compound, symmetry, case, theory, remark, result, expt.
Sc5Zn4Al, P4/mmm, -, r2SCAN, -, E_form -0.4 eV/atom, -
AgAuLaPd(11-20) surface, "R3m, No. 160", film thickness 9.2 Å, r2SCAN+SOC, doubtful: it includes the strain energy of another functional's geometry, E_surf 1.1 J/m², -
Ag8CaZn4, "C2/m, No. 12", "neutral Zn vacancy, supercell size: 26 atoms, reference: pure elements", r2SCAN, -, E_f 0.9 eV, -
Nb5Te, Cmmm, -, PET-OMat-S (machine-learned potential), -, volume 19 Å3/atom, -
TaW3S6Se2, Pmm2, "Br substituting for Se, 1 in 4", LDA, -, density of states within about 0.4 eV of the Fermi energy 0.168 states/eV per atom, -
Mg2C3, C2/m, "Ge substituting for C (5-fold site), 1 in 24", PBEsol, -, calculated largest energy gap near the Fermi level 1.196 eV; calculated energy gap between occupied and unoccupied states 1.196 eV, -
HfSeTe, P21/m, "sheet, 1 layer", MS-PBEl, -, CBM depth below vacuum 4.7 eV, -
O6Ta3W, "R3, No. 146", "Nb replacing Ta (site 3 of 3), on 1 of 12 sublattice sites", HSE06, -, energy of substitution -1.8 eV, -
Mg2Cd3Se2Te3, I-4m2, "Na substituting for Mg, 1 in 6", HSE06, -, calculated largest energy gap near the Fermi level 1.700 eV; calculated energy gap between occupied and unoccupied states 0.000 eV, -
B1 AsU, -, -, r2SCAN, -, density of states within about 0.4 eV of the Fermi energy 1.463 states/eV per atom; spin polarization near EF 69.23 %; maximum local spin moment 2.320 μB, "ordered moment = 2.2 μB (NaCl type, for U, type IA phase, below 63 K)"
Au2BaCdMg, "C2, No. 5", -, r2SCAN, -, volume 25 Å3/atom, -
Pd5Pt(010) surface, "C2/m, No. 12", film thickness 12.4 Å, optB86b-vdW, -, work function Φ 5.2 eV, -
NbSi2Ti2, "P4/mbm, No. 127", "Zr replacing Ti, on 1 of 12 sublattice sites", HSE03, -, density of states within about 0.4 eV of the Fermi energy 0.415 states/eV per atom, -
Ag6Au5Zn(001) surface, "Immm, No. 71", film thickness 6.0 Å, HSE06, -, work function Φ 4.5 eV, -
CaHg2, "P6/mmm, No. 191", "neutral Hg vacancy, 36 atoms/cell", r2SCAN, -, density of states within about 0.4 eV of the Fermi energy 0.495 states/eV per atom, -
Cu3Au-type GeMn3, -, "Fe replacing Mn, on 1 of 24 sublattice sites", r2SCAN, -, unit cell dimension a 3.772 angstrom; average distance from the dopant site to its 12 nearest neighbors 2.649 angstrom; lattice volume change on a per-atom basis -0.631 %, -
AgCuIn2Te4, I-42m, -, r2SCAN, -, volume 32 Å3/atom, -
AgCu4, I4/mmm, -, GAM, doubtful: it includes the strain energy of another functional's geometry, E_form 0.1 eV/atom, -
In3Se4, C2/m, -, PBEsol, -, density of states within about 0.2 eV of the Fermi energy 0.213 states/eV per atom, -
Ag4BrCl5Cs2, "Amm2, No. 38", -, r2SCAN, -, E_form -1.1 eV/atom, -
CuNiP2Sr2, "P-6m2, No. 187", "neutral P vacancy (next to 3 Cu), supercell size: 24 atoms, reference: pure elements", r2SCAN, -, E_f 3.5 eV, -
trirutile O6Ta2Zn, -, "Ca replacing Ta, on 1 of 8 sublattice sites", M06, -, calculated energy gap between occupied and unoccupied states 0.000 eV, -
AlIrPdZr, "F-43m, No. 216", -, HLE17, -, calculated band gap 0.0 eV, -
Mo2NbS2Se4, "Cm, No. 8", -, HSE06+D3(BJ), -, calculated band gap 0.0 eV, -